Computed values

Sr2ReC2 [Pnma, #62], (011)-oriented surface by DFT-PBEsol => surface energy 0.8 J/m2
Pt3Te22 [Cm, #8], (001)-oriented surface by r2SCAN+rVV10 => surface energy 0.2 J/m2
La2ZnSb4 [P-4m2, #115], spin-orbit: if heavy by the Boltzmann equation for a metal (on r2SCAN's electron-phonon coupling, with PBEsol's spin-orbit correction) => phonon-limited resistivity at 300 K in r2SCAN, with any correction for spin-orbit coupling 43.38 μΩ cm, phonon-limited resistivity at 300 K along the best direction in r2SCAN, with any correction for spin-orbit coupling 31.22 μΩ cm, ratio of the highest to the lowest resistivity by direction in r2SCAN, with any correction for spin-orbit coupling 6.28, mean free path of electrons at 300 K in r2SCAN, with any correction for spin-orbit coupling 5.5 nm, Drude lifetime of the electrons at 300 K in r2SCAN, with any correction for spin-orbit coupling 6.2 fs, resistivity at 300 K of a square wire 8 nm wide in r2SCAN, with any correction for spin-orbit coupling 54.2 μΩ cm
layered lithium cobalt oxide [R-3m, #166] by DD-r2SCANH => excess of the least direct gap over the band gap by DD-r2SCANH 0.08 eV
Cr2TcO6 [P42/mnm, #136] by r2SCAN+U => bulk modulus 233 GPa
Zn4SeS3 [P-43m], temperature: 300 by DFT-HSE06 => lattice thermal conductivity along c at 300 K by the Boltzmann equation in HSE06 20.14 W/(m K)
BiSb3 [P21/m, #11] by DFT-r2SCAN => density 7.18 g/cm³, energy above competing phases 14 meV/atom, cohesive energy 2.47 eV/atom, states at Fermi level 0.077 per eV per atom
Cu2MgIn2S5 [Cm, #8] by DFT-r2SCAN => net moment 0.0 μB/atom